Computed values

Q: What does r²SCAN+rVV10 give for initially bare Rh(111), after adsorbing 1.3 I per nm² (0.75 nm² cell) (remark: its electronic state is in doubt; r2SCAN+rVV10's magnetism here may be an artefact)?
A: The mean q_Bader of added I (fcc hollow, bonded to 3 Rh) is -0.07 e and the average I-Rh bond length for added I at an fcc hollow site bonded to 3 Rh is 2.656 angstrom.

Q: What does LAK with a full core hole on r²SCAN geometries give for an O atom (neighbours Ga at 1.82 Å (which has 4 O), Ga at 1.84 Å (4 O), Ga at 1.99 Å (5 O)) in amorphous gallium zinc oxide with an atomic Ga:Zn ratio of 2:1 (defect-free, quenched sample 3, 1 eV broadening, energy scale calibrated to ZnO's measured peak) (remark: such values missed their lab check; a learned potential made the glass)?
A: The oxygen K-edge XAS onset (0.25 Mb cross-section threshold) is 532.88 eV, the normalized first moment of the O K-edge XAS spectrum over 528–548 eV is 538.96 eV, the 1st peak energy in O K-XANES (of 3 peaks) is 534.4 eV, the photon energy of O K-edge absorption peak 2 of 3 is 536.4 eV and the E_peak (O K-edge absorption, peak 3 of 3) is 540.4 eV.